Calculated properties

| formula | case | method | remark | energy change from the bare film (per O replaced by 2 Cl, taking up HCl and giving off H2O, negative if favorable) [eV] | change in ionisation energy from the bare film (from the bulk band edge, mean of both faces) [eV] |
|---|---|---|---|---|---|
| antipolar o-Hf₀.₅Zr₀.₅O₂ (100) film (Pbca, freestanding, 6 cation layers thick) | indices based on a 10.0 × 5.2 × 5.1 Å unit cell, alternating Hf/Zr layers, 1 substitution(s) of 2 Cl for one O per 27 Å² on each side | one-shot HSE06 on r²SCAN+rVV10 orbitals and geometries | not checked against measurements; the bare film is only metastable | -1.325 | 1.15 |